First-principles data

rVV10 run on NiS2 (space group P21/c), sheet, 4 layers finished: electron affinity = 4.85 eV